First-principles data

When an O atom (bonded to 4 Zn at 1.96 to 2.04 Å) (the lower in coupling of 2 such) in amorphous In-Zn oxide (In:Zn = 1:5) (defect-free, quenched sample 5) is calculated with r2SCAN with semicore states (remark: such values missed their lab check; a learned potential made the glass; the sign means little, as η is near 1), the quadrupole coupling C_Q of ¹⁷O is -2.55 MHz. We ran LAK on r2SCAN geometries on an O atom (of a hydroxyl; neighbours Ga at 1.81 Å (which has 4 O), Ga at 1.90 Å (4 O); H at 1.016 Å; 1.02 Å from the defect) at interstitial H (charge -1; as a hydroxyl; nearest metals Ga at 2.4 Å, Ga at 2.6 Å, Ga at 2.6 Å, In at 2.7 Å and In at 3.4 Å) in amorphous indium-gallium oxide (1:1 In:Ga) (remark: such values missed their lab check; a learned potential made the glass; metals trap two of the electrons, and in HSE06 such forms are almost never as stable as charge +1) and found that its quadrupole coupling C_Q of ¹⁷O is 6.48 MHz and its field-gradient asymmetry η is 0.48. We ran LAK on r2SCAN geometries on an O atom (bonded to 4 Zn; 3.48 Å from the defect) at an O vacancy (charge +2; the missing O was bonded to 1 Ga and 3 Zn; nearest metals Zn at 2.0 Å, Zn at 2.5 Å, Zn at 2.8 Å, Zn at 2.8 Å and Ga at 3.0 Å) in a-In–Ga–Zn–O with cation ratio In:Ga:Zn = 1:3:6 (remark: such values missed their lab check; a learned potential made the glass; includes a lasting rearrangement of the glass) and found that its quadrupole coupling C_Q of ¹⁷O is -1.59 MHz. When an O atom (bonded to 2 In and 1 Ga; 2.82 Å from the defect) at an O vacancy holding one H (charge +1; as H on metal; the missing O was bonded to 2 In and 1 Ga; nearest metals Ga at 1.9 Å, In at 2.1 Å, In at 2.4 Å, Ga at 3.0 Å and In at 3.1 Å) in amorphous indium-gallium oxide (2:1 In:Ga) is calculated with LAK on r2SCAN geometries (remark: such values missed their lab check; a learned potential made the glass), the quadrupole coupling C_Q of ¹⁷O is 5.23 MHz. We ran HSE06 on r2SCAN geometries on an O atom (bonded to 2 In and 2 Zn; 3.62 Å from the defect) at interstitial H (charge +1; as a hydroxyl; nearest metals In at 2.6 Å, Zn at 2.6 Å, In at 2.7 Å, In at 2.7 Å and In at 3.0 Å) in amorphous indium-zinc oxide (2:1 In:Zn) (remark: such values missed their lab check; a learned potential made the glass; includes a lasting rearrangement of the glass) and found that its quadrupole coupling C_Q of ¹⁷O is -3.50 MHz. We ran r2SCAN with semicore states on an O atom (bonded to 2 In and 1 Ga at 1.86 to 2.09 Å) in a-In–Ga–Zn–O with cation ratio In:Ga:Zn = 1:1:2 (undefected host, quenched structure no. 8) (remark: such values missed their lab check; a learned potential made the glass) and found that its quadrupole coupling C_Q of ¹⁷O is 5.53 MHz. We ran LAK on r2SCAN geometries on an O atom (bonded to 1 In and 2 Ga; 3.01 Å from the defect) at interstitial H (charge -1; as a hydroxyl; nearest metals Zn at 2.3 Å, Zn at 2.4 Å, In at 2.4 Å, Zn at 2.5 Å and Ga at 3.3 Å) in a-In–Ga–Zn–O with cation ratio In:Ga:Zn = 2:1:2 (remark: such values missed their lab check; a learned potential made the glass; it may ionize in a larger cell; metals trap two of the electrons, and in HSE06 such forms are almost never as stable as charge +1) and found that its quadrupole coupling C_Q of ¹⁷O is 4.98 MHz. When an O atom (bonded to 3 In and 1 Zn; 3.17 Å from the defect) at an O vacancy (charge +2; the missing O was bonded to 2 In and 1 Zn; nearest metals Zn at 1.9 Å, In at 2.2 Å, In at 2.3 Å, In at 3.2 Å and In at 3.5 Å) in a-In–Ga–Zn–O with cation ratio In:Ga:Zn = 10:1:1 is calculated with DFT-r2SCAN (remark: such values missed their lab check; a learned potential made the glass), the quadrupole coupling C_Q of ¹⁷O is -3.62 MHz and the field-gradient asymmetry η is 0.72.